Computed values

hafnium nitride [Fm-3m, No. 225], hafnium-site titanium, substitution level 1/16 by MACE-MPA-0 (machine-learned potential) -> substitution energy E_sub 0.1 eV
wurtzite silicon carbide, carbon-site arsenic, substitution level 1/24 by PBEsol+D3(BJ) (remark: doubtful: it includes the strain energy of another functional's geometry) -> substitution energy E_sub 4.1 eV
SiGe [R-3m, No. 166], germanium-site arsenic, -1% (0001) biaxial strain ({111} of the parent cubic lattice), 1 out of 14 replaced by GGA-PBE (remark: doubtful: it includes the strain energy of another functional's geometry) -> substitution energy E_sub 0.4 eV
Zr6CN3 [R3, No. 146], nitrogen-site sulfur (site 1 of 3), substitution level 1/9 by SevenNet-0 (machine-learned potential) -> substitution energy E_sub 0.7 eV
ScMg3 [Pm-3m, No. 221], magnesium-site lithium, substitution level 1/24 by PET-OMAD-S (machine-learned potential) -> substitution energy E_sub 0.4 eV
SnBaS2 [P21/c, No. 14], barium-site strontium, substitution level 1/8 by PET-OMat-S+D3(BJ) (machine-learned potential) -> substitution energy E_sub 0.0 eV
NbTa2TiC4 [R3m, No. 160], titanium-site zirconium, substitution level 1/4 by GGA-PBE -> substitution energy E_sub 0.2 eV
Fe3CoNi2 [Pmmm], Ga substituting for Ni, 1 in 12 by r²SCAN (remark: doubtful: it includes the strain energy of another functional's geometry) -> substitution energy E_sub -0.2 eV